First-principles data

- Ta$_3$NbMn$_2$Ru$_6$ (I4mm, no. 107): MS-PBEl (remark: doubtful: it includes the strain energy of another functional's geometry) mixing enthalpy with respect to P4/mmm Ta$_2$MnRu$_3$ and P4/mmm Nb$_2$MnRu$_3$ -0.432 meV per atom